Computed values

SiGeO4 [P1] by HSE06 (remark: doubtful: it includes the strain energy of another functional's geometry) -> energy of mixing from SiO2 and GeO2 in the C2/c structure 10.46 meV/atom